DFT results

α-cristobalite SiO2(101) slab bearing 4.9 single silanols (≡Si-OH) per square nanometer of surface, band of the rock of CH3 bonded to Si (the highest in wavenumber of 3 such; 3 modes per cell) at the reacting site before the step O-SiMe3* + SiH2(NEt2)2 → O-SiH2(NEt2)* + SiMe3(NEt2) (earlier: SiMe3(NMe2) binds at O-H and loses NMe2 as HNMe2), 1.6 nm² per periodic cell
functional: rev-vdW-DF2
remark: not checked against measurements
IR intensity per cell with the field normal to the surface: 35 km/mol

bare Si(001)-2×1, band of the symmetric stretch of H bonded to Ge and Si (one mode per cell) at the reacting site after the step Ge2H6(g) → Ge2H5* + H* (at the two atoms of one dimer (bare Ge and bare Ge)), 2.4 nm² per periodic cell
functional: DFT-PBEsol
remark: not checked against measurements; the product may have lower forms
IR intensity per cell with the field normal to the surface: 3.0 km/mol